First-principles data

Compound & System & Method & Remark & Energy of the initial state relative to the neutral dangling bond alone and NH3 in the gas [eV] & Energy of the transition state relative to the neutral dangling bond alone and NH3 in the gas [eV] \\
\hline
As dangling bond (back-bonds to one As, one Ga and one In) near Al$_2$O$_3$ on In$_{0.5}$Ga$_{0.5}$As(001) with an As-terminated surface & 1.4 Å into the In0.5Ga0.5As from interface 2, the lower As-terminated (001) face of In0.5Ga0.5As against Al2O3, total charge 0, reaction: As• + NH3 → As-NH2 + H & DFT-r2SCAN & one path at one site in one model; the bonds that change differ from those named; the released atom ends up bonded, not free; not checked against measurements & -0.96 & -0.05 \\